Calculated properties

crystal & space group & case & theory & remark & result \\
\hline
(301)/[010] symmetric tilt GB of rutile SnO$_2$ & - & - & r²SCAN & - & radius of the largest empty sphere, measured to the nearest atom center 2.12 Å \\
interstitial O in amorphous In-Ga oxide (In:Ga = 2:1) & - & at a site where it rests at charge 0 as a peroxide ion, with O bonded to Ga at 1.96 Å, Ga at 2.23 Å, and O bonded to Ga at 1.96 Å, In at 2.28 Å, Fermi level at the conduction band minimum, against ½O2 & HSE & a learned potential made the glass; not checked against measurements, and a related check on crystals missed; one site in one model & ΔE$_f$ (charge 0) 1.22 eV; ΔE$_f$ (charge -2) -0.25 eV \\
α-cristobalite SiO$_2$(101) terminated by 4.9 non-geminal single silanol groups per nm² & - & reaction O-HfBr3* + H2S → O-HfBr2(SH)* + HBr (co-reactant's ligand exchange; following O-H* + HfBr4 → O-HfBr3* + HBr; the grafted Hf is bonded to one O and one OH of the surface), 1.63 nm² surface cell & rev-vdW-DF2//r2SCAN+rVV10 & not checked against measurements & adsorption energy before reaction, E(adsorbed) − E(separated) -0.45 eV; reaction energy with both reactants and products at infinite separation 0.63 eV; reaction energy at the most stable site found, from separated reactants to separated products 0.55 eV; reaction energy ΔE, separated reactants → adsorbed products (before desorption) 0.30 eV; energy needed to release the adsorbed product into the gas phase 0.33 eV \\
EtOH adsorbed on bare α-Al2O3(0001) & - & 0.73 intact molecules per nm² & RPA+rSE@PBEsol//r2SCAN+rVV10 & - & adsorption energy (negative if bound) -1.70 eV \\
LaPd$_2$Ga & Pnma & r2SCAN-relaxed structure, c < b < a & LAK & - & resistivity–mean free path product for transport along a, constant-λ approximation 27.1 ×10⁻¹⁶ Ω m²; b-axis ρ₀λ figure of merit in the constant-mean-free-path approximation 18.7 ×10⁻¹⁶ Ω m²; resistivity–mean free path product for transport along c, constant-λ approximation 27.1 ×10⁻¹⁶ Ω m²; resistivity times electron mean free path (same λ for all states, from the directional mean of the conductivity) 23.6 ×10⁻¹⁶ Ω m² \\
Mo3Al & Pm-3n & H trapped at a vacancy of Al, H next to 3 Mo & r²SCAN & not checked against measurements & binding energy of interstitial hydrogen to the vacancy excluding ZPE (positive for attraction) 0.93 eV; ZPE-corrected binding energy of interstitial hydrogen to the vacancy (positive for attraction) 0.98 eV \\
tungsten disulfide & - & S PKA, 2H polytype, bonded to 3 W, 150-atom cell at 0 K, at r2SCAN+rVV10's lattice, kicked about 3° off the line of one of its bonds, away from that neighbour, 98° from pointing at a bonded neighbour, 133° from the c axis, on a line that passes 0.3 Å from the S atom 4.8 Å ahead, one trajectory after a recoil of 9.95 eV & r2SCAN molecular dynamics & - & distance between the recoiling atom and its original site 4.23 fs into the recoil 0.32 Å; distance between the recoiling atom and its original site 5.73 fs into the recoil 0.44 Å; distance between the recoiling atom and its original site 8.83 fs into the recoil 0.66 Å; distance between the recoiling atom and its original site 12.12 fs into the recoil 0.88 Å; distance between the recoiling atom and its original site 17.55 fs into the recoil 1.21 Å; distance between the recoiling atom and its original site 26.18 fs into the recoil 1.65 Å \\
regular Ge-O bond near the interface of GeO2 on Ge(001) & - & 1.4 Å into the amorphous GeO2 from interface 1, total charge 0, reaction: Ge-O + HF → Ge-F + H-O & HISS & one path at one site in one model; may include a change elsewhere in the stack; the reactants have a lower arrangement; not checked against measurements & E$_a$ (forward) 0.60 eV; ΔE = E$_{final}$ − E$_{initial}$ -0.12 eV \\
fcc Ir(111)/TaN(111)/fcc Ir(111) junction with 15 atomic layers of Ta-terminated rock-salt TaN & - & bottom-to-top order, 4:3:4 commensurate interface supercell (surface cells per layer), max. strain 0.7%, layer-to-layer twist of close-packed rows 30°, then 30°, top and bottom electrodes aligned & PBEsol + Landauer transport & the same calculation in r2SCAN missed its lab check on sharp joins of pure metals; an idealized interface; a lower structure may exist & specific resistance 1.95 fΩ m²; R̄ 78.7 %; Landauer conductance per unit cross-sectional area 0.4045 ×10¹⁵ S/m² \\
rutile GeO2 & P42/mnm & F on O's site next to N on O's site, in its lowest form at each charge & DD-r2SCAN & not checked against measurements & (0/+) level relative to the valence band maximum 2.45 eV; pressure coefficient of ε(+1/0) − E$_V$ -1 meV/GPa; pressure coefficient of E$_C$ − ε(+1/0) 53 meV/GPa \\
the gas-phase reaction WOF4(NHMe2) → WOF4 + HNMe2 & - & - & a collision-limit estimate on ωB97M-V//PBE0-D3(BJ) & not checked against measurements & log10 k$_∞$ (s⁻¹), upper bound, 200 °C 5.3; log10 k$_∞$ (s⁻¹), upper bound, 300 °C 7.6; log10 k$_∞$ (s⁻¹), upper bound, 400 °C 9.2 \\
Ti(C6H6) adsorbed on N/Ti-terminated TiN(100) & - & - & rev-vdW-DF2 & - & q$_{Bader}$(ads) 0.38 e; adsorption-induced work function shift Δφ for a surface area of 1.07 nm² per adsorbate 0.12 eV; ω$_{max}$ of the adsorbate (harmonic) 3123 1/cm \\
aqueous-phase association [Ge(OH)$_4$] + C$_2$H$_4$O$_2$ ⇌ [Ge(C$_2$H$_3$O$_2$)(OH)$_3$(H$_2$O)] & - & ligand, in any protonation state: acetate & r2SCAN-D4/SMD//B3LYP-D4 with no outer waters & not checked against measurements, and ωB97M-V/SMD's mean absolute error on binding constants is 8.1 log units & logarithmic equilibrium constant log K at 25 °C -4.6 \\
isolated neutral O–Ga diatomic system & - & lowest-energy electronic solution found, head-on encounter, energy as E$_{CM}$ & scalar-relativistic r2SCAN & not checked against measurements & closest-approach distance at 1 eV 1.294 Å; closest-approach distance at 3 eV 1.252 Å; closest-approach distance at 10 eV 1.152 Å; closest-approach distance at 30 eV 1.004 Å; closest-approach distance at 100 eV 0.788 Å; closest-approach distance at 300 eV 0.579 Å \\
the gas-phase dissociation GaMe2(CF3)⁺ → GaMe(CF3) + CH3⁺ & - & - & ωB97M-V//ωB97X-D3(BJ) & not checked against measurements & dissociation energy (T = 0 K) 3.99 eV \\
a-GaZnO (Ga:Zn = 1:1) & - & Ga atom (with a share of the trapped electrons; neighbours O at 1.88, 1.91 and 2.00 Å; nearest metal Zn at 2.38 Å; 1.34 Å from the defect) at an O vacancy holding one H (charge -1; as H on metal; the missing O was bonded to 2 Ga and 2 Zn; nearest metals Ga at 1.3 Å, Zn at 1.8 Å, Zn at 2.1 Å, Zn at 3.2 Å and Zn at 3.4 Å) & r2SCAN ΔSCF & not checked against measurements; a learned potential made the glass; metals trap two of the electrons, and in HSE06 such forms are almost never as stable as charge +1; without the cell's charged background, about 0.2 eV higher per unit of positive charge & Ga 2p binding energy relative to the average for gallium in the defect-free film -0.95 eV \\
isolated neutral H–As diatomic system & - & lowest-lying state found, classical elastic scattering, repulsive part of the interaction, vs. relative kinetic energy & scalar-relativistic PBE0 & not checked against measurements & momentum-transport cross section for collisions at 100 eV 0.885 Å²; momentum-transport cross section for collisions at 300 eV 0.382 Å²; momentum-transport cross section for collisions at 1000 eV 0.135 Å²; momentum-transport cross section for collisions at 3000 eV 0.0427 Å² \\
the reaction CHC(O)CHC(C)O* + O* → CC(O)CHC(C)O* + OH* on Mo(111) & - & - & harmonic transition-state theory on optB88-vdW//rev-vdW-DF2 & the same calculation in rev-vdW-DF2 missed its lab check on barriers & log10 k$_{fwd}$ (s⁻¹ per site, unit coverages) at 200 °C 1.4; log10 k$_{fwd}$ (s⁻¹ per site, unit coverages) at 300 °C 3.5; log10 k$_{fwd}$ (s⁻¹ per site, unit coverages) at 400 °C 4.9; base-10 logarithm of the per-site reverse rate constant in s⁻¹ at 300 °C and unit coverages 9.8 \\
isolated neutral P–Os diatomic system & - & pair energy minus the sum of the isolated-atom energies, lowest state found & scalar-relativistic CCSD(T) & not checked against measurements; lacks spin-orbit coupling, which matters here & pair interaction energy at an interatomic distance of 1.5 Å 7.124 eV; pair interaction energy at an interatomic distance of 1.6 Å 2.018 eV; pair interaction energy at an interatomic distance of 1.8 Å -2.755 eV; pair interaction energy at an interatomic distance of 2 Å -3.740 eV \\
InGaZnO$_4$ in a low-density amorphous state at 4.75 g/cm³ & - & Ga atom (bonded to 4 O; 3.56 Å from the defect) at interstitial H (charge -1; as a hydroxyl; nearest metals Zn at 2.5 Å, Zn at 2.5 Å, Zn at 3.2 Å, Ga at 3.6 Å and In at 3.6 Å) & r²SCAN & such values missed their lab check; a learned potential made the glass; metals trap two of the electrons, and in HSE06 such forms are almost never as stable as charge +1; the sign means little, as η is near 1 & C_Q (e²qQ/h) of ⁷¹Ga -13.6 MHz; electric field gradient asymmetry parameter 0.98 \\
a shorted capacitor of wurtzite Al0.67Sc0.33N (0001) between Mo(110) electrodes & - & 8 cation planes thick, ordered alloy with zigzag chains of the rarer cation, bcc Mo strained to fit the film, abrupt single-domain model, with 1 N added for each outermost cation at its top interface, polarized toward the top interface, planes counted from the interface that the polarization points away from & r2SCAN+rVV10 & not checked against measurements & plane-resolved DOS at E = E$_F$ in cation plane no. 7 0.0022 per eV per cation; plane-resolved DOS at E = E$_F$ in cation plane no. 8 0.015 per eV per cation \\
anatase TiO$_2$ co-doped with 4 Ga and 4 Sb on Ti sites per 8 formula units & - & most stable configuration found, cell and ions fully relaxed, P2/c symmetry, ideal anatase axes (a ≤ b) & DFT-LDA & the same calculation in PBEsol on the r2SCAN+rVV10 structure missed its lab check & optical dielectric constant along the a axis 4.08; high-frequency dielectric constant along b 4.08; electronic (ion-clamped) permittivity along c 4.14 \\
β-Si$_3$N$_4$(0001) with 6.0 surface NH$_2$ and 6.0 surface NH species per square nanometre & - & reaction Hf-N-H* + WF6 → Hf-N-WF5* + HF (next cycle's ligand exchange; following N-H* + HfCl4 → N-HfCl3* + HCl and then N-HfCl3* + NH3 → N-HfCl2(NH2)* + HCl and then N-HfCl2(NH2)* + NH3 → N-HfCl(NH2)2* + HCl and then N-HfCl(NH2)2* + NH3 → N-Hf(NH2)3* + HCl; the grafted Hf is bonded to one N and two NH2 of the surface), 1.50 nm² surface cell & transition-state theory on r2SCAN+rVV10 & this method missed its lab check on barriers; other bonds change too & log10[k(100 °C)/s⁻¹], starting from an intermediate 1.1; log10[k(200 °C)/s⁻¹], starting from an intermediate 3.7; log10[k(300 °C)/s⁻¹], starting from an intermediate 5.4; log10[k(400 °C)/s⁻¹], starting from an intermediate 6.6 \\
gas-phase abstraction Ru(C6H6)(chd) + H → Ru(cyclo[CH2CHCHCHCHCH])(C6H6) + H2 & - & chd: 1,3-cyclohexadiene & r2SCAN-D4//ωB97X-D3(BJ) & the same calculation in ωB97M-V missed its lab check on activation energies & ΔH‡(298 K) relative to separated reactants on the doublet surface -16.5 kJ mol⁻¹ \\